At the optB88-vdW level, ScHfCuZn [P4mm] shows a D(E) averaged from about 0.2 eV below to about 0.2 eV above EF of 1.130 states/eV per atom. According to LDA, CuNi3In4 [Im-3m] has a formation energy per atom of -0.1 eV per atom. At the r2SCAN level, Rh4TiAl5 [P4/mmm] shows a mass density of 7.154 g cm⁻³, an average nearest-neighbor distance ⟨dNN⟩ of 2.593 Å, a unit-cell parameter a of 2.956 Å, a c lattice constant of 15.79 Å and a ⟨dNN⟩ (Ti site, 8-fold coordination) of 2.812 Å. According to PET-MAD-S 1.6 (machine-learned potential), Mg2HfZrRh4 [P4/mmm] (remark: without LO-TO splitting) has an ω_max(Γ) of 326 cm^-1. At the LDA level, Ti2Ag [I4/mmm] shows a D(E) averaged from about 0.2 eV below to about 0.2 eV above EF of 0.747 states/eV per atom and an average band velocity magnitude at EF of 3.217 10⁵ m/s. According to r2SCAN, ordered MgSe0.25Te0.75 [I-42m] (remark: without LO-TO splitting) has an ω_max(Γ) of 294 cm^-1. According to r2SCAN, TaNbGe [Fmmm] has a mass density of 11.36 g cm⁻³, an average nearest-neighbor distance ⟨dNN⟩ of 2.663 Å, a unit-cell parameter a of 5.280 Å, a lattice parameter b of 8.749 Å, a c lattice constant of 8.773 Å and a ⟨dNN⟩ (Ge site, 10-fold coordination) of 2.668 Å. According to PBEsol, Pt6InSi [P4/mmm] has a D(E) averaged from about 0.2 eV below to about 0.2 eV above EF of 0.499 states/eV per atom, a Hill shear modulus of 68.54 GPa, a modulus of elasticity (Hill average) of 188.0 GPa, an elastic constant C11 of 300.5 GPa, an elastic constant C12 of 231.6 GPa and an elastic constant C13 of 198.8 GPa. According to r2SCAN, Cs2KNaOI2 [Immm] (-1.2% biaxial strain in the (001) plane) has a unit-cell parameter a of 4.786 Å, a lattice parameter b of 5.726 Å, a c lattice constant of 19.07 Å, a mass density of 3.798 g cm⁻³, an average nearest-neighbor distance ⟨dNN⟩ of 2.908 Å and a shortest O–neighbor distance in the first coordination shell of 2.393 Å. In experiments on SiO2 (amorphous), the band gap is 8.8 eV (photoconductivity threshold taken as the gap). At the QSGW level, SiO2 [P6322] shows a calculated bandgap energy of 10.3 eV. At the PBEsol level, Zn4InGaO7 [P6_3/mmc] (+2.4% equibiaxial strain in (0001)) (remark: without LO-TO splitting) shows an ω_max(Γ) of 608 cm^-1. According to PBEsol, LaZn [Imma] has an electron-phonon coupling constant λ of 0.887 and an electronic MFP λe (T = 300 K) of 3.026 nm.